Simulation summary

When a Re(Zn) center in B4 zinc oxide (total magnetic moment 1 μB for q = +4 and 2 μB for q = +3) is calculated with DFT (r2SCAN) (remark: an unsure charge correction; one charge would lose its carrier to a band; such energies were too low in their lab check), the vertical emission energy for radiative capture of an electron by the defect in charge state +4 is 0.97 eV and the vertical optical transition energy for hole ionization at q = +4 is 0.29 eV.
We ran DD-r2SCAN on a Se(O) center in beta-gallium(III) oxide (C2/m) (O site with 4 Ga ligands, mean bond length 2.01 Å, net spin moment 0 μB when the charge is +4 and 1 μB when it is +3, metastable geometry at charge +3) (remark: it has rearranged away from the named sites; one charge is never the lowest (negative U); an unsure charge correction; the host also self-traps holes; such values missed their lab check) and found that its Eem for hole capture at q = +3 (vertical, if radiative) is 0.75 eV.
When Al on Si's site next to Se on Si's site in diamond cubic Si (Fd-3m) (net spin 0 μB at charge +1 and 1 μB at charge 0) is calculated with hybrid DFT (HSE06) (remark: such energies were too low in their lab check), the vertical emission energy for radiative capture of an electron by the defect in charge state +1 is 0.17 eV, the vertical photoionisation energy for electron release from charge state 0 is 0.26 eV, the Eem for hole capture at q = 0 (vertical, if radiative) is 0.88 eV and the vertical optical transition energy for hole ionization at q = +1 is 0.97 eV.
When a nearest-neighbor Sb(Si)–V(Si) pair in zinc-blende SiGe (F-43m) (chemically ordered alloy, total spin moment of 2 μ_B in the -1 charge state and 1 μ_B in the -2 charge state) is calculated with hybrid DFT (HSE06) (remark: the same atoms are lower as another defect; the spin is unsure; a lower electronic state was found; it has rearranged away from the named sites; such energies were too low in their lab check), the vertical emission energy for radiative capture of an electron by the defect in charge state -1 is 0.13 eV and the vertical optical transition energy for hole ionization at q = -1 is 0.96 eV.
We ran hybrid DFT (HSE06) on a nearest-neighbor La(Hf)–Cu(i) pair in monoclinic hafnia (total magnetic moment 1 μB for q = -1 and 0 μB for q = -2) (remark: one charge is never the lowest (negative U); the host also self-traps holes; such energies were too low in their lab check) and found that its Eem for hole capture at q = -2 (vertical, if radiative) is 3.82 eV.
When a C(Si) center in β-silicon nitride (total magnetic moment 0 μB for q = 0 and 1 μB for q = -1) is calculated with DD-r2SCAN (remark: one charge is never the lowest (negative U); such values missed their lab check), the vertical emission energy for radiative capture of an electron by the defect in charge state 0 is 0.29 eV, the vertical photoionisation energy for electron release from charge state -1 is 3.97 eV, the Eem for hole capture at q = -1 (vertical, if radiative) is 2.98 eV and the vertical optical transition energy for hole ionization at q = 0 is 6.66 eV.
We ran hybrid DFT (HSE06) on a nearest-neighbor Ge(Si)–V(Si) pair in 4H-silicon carbide (at two h-type Si lattice sites, spin moment 3 μB in the -1 charge state and 2 μB in the -2 charge state, the -2 state being metastable rather than the lowest-energy form) (remark: the spin is unsure; the pair isn't bound at some charges; such energies were too low in their lab check) and found that its vertical emission energy for radiative capture of an electron by the defect in charge state -1 is 0.31 eV, its vertical photoionisation energy for electron release from charge state -2 is 1.00 eV, its Eem for hole capture at q = -2 (vertical, if radiative) is 2.14 eV and its vertical optical transition energy for hole ionization at q = -1 is 2.83 eV.
When F on O's site next to interstitial H in HfZrO4 (Pc) (on the O site with 1 Hf + 2 Zr neighbours at a mean 2.11 Å, net spin 0 μB at charge 0 and 1 μB at charge -1) is calculated with HISS (remark: one charge is never the lowest (negative U); the host also self-traps holes; such values missed their lab check), the Eem for hole capture at q = -1 (vertical, if radiative) is 4.82 eV.